First-principles data

- C11H14N2O5 (space group P-1, No. 2): r²SCAN+rVV10 formation energy -0.2 eV per atom
- Ca4AsP2 (space group I-42d): r2SCAN mean Bader charge (Ca) 1.40 e, mean Bader charge (As) -1.82 e, mean Bader charge (P) -1.90 e
- TiTaGe2Sb2 (space group P4mm): r2SCAN resistivity times mean free path along worst axis 84.6 ×10⁻¹⁶ Ω m²
- VRuAg2 (space group P4/nmm, No. 129): r2SCAN plasma frequency 5.00 eV, rms Fermi velocity 5.50 ×10⁵ m/s, resistivity times mean free path 11.8 ×10⁻¹⁶ Ω m², lowest plasma frequency 3.18 eV, highest plasma frequency 5.70 eV, resistivity times mean free path along best axis 9.41 ×10⁻¹⁶ Ω m²
- C2H12N2O16S3U2 (space group P1): r²SCAN+rVV10 electrons per atom (filled shells, U 5f) 2.6, band centre from the valence band top (filled shells, U 5f) -1.67 eV, electrons per atom (filled shells, C 2p) 3.2, band centre from the valence band top (filled shells, C 2p) -3.75 eV, electrons per atom (filled shells, S 3p) 1.2, band centre from the valence band top (filled shells, S 3p) -6.06 eV
- V13W3 (space group Amm2, No. 38): r2SCAN states at the Fermi level per eV per atom of its element (V 3d) 1.38, states at the Fermi level per eV per atom of its element (W 5d) 0.60
- Ce3Ir2B2N3 (space group I4/mmm, No. 139): r2SCAN mean interband ε2 from 800 to 2500 nm 18
- Co(OH)2 (space group C2/m, No. 12): r²SCAN+U+rVV10 shifted to the HSE06 gap refractive index at long wavelengths 1.74, electronic permittivity 3.02, refractive index at 589 nm 1.76, birefringence at long wavelengths 0.026, birefringence at 589 nm 0.022, Abbe number 44
- MnNiIrAl (space group F-43m, No. 216): r2SCAN volume 13 Å³ per atom
- L21 Ni2NbAl: r2SCAN volume 13 Å³ per atom
- Ni6PtSb (space group P-6m2, No. 187), 121Sb Mössbauer spectrum: r2SCAN isomer shift against InSb (Sb) 2.62 mm/s, quadrupole coupling (Sb) -1.04 mm/s, field gradient Vzz (Sb) 2.36 ×10²¹ V/m², field gradient's asymmetry (Sb) 0.00
- TlSe-type TlInSe2: r²SCAN + spin-orbit coupling valence spin splitting 0.00 meV, valence spin splitting coefficient α 0.00 eV Å, conduction spin splitting 0.00 meV, conduction spin splitting coefficient α 0.00 eV Å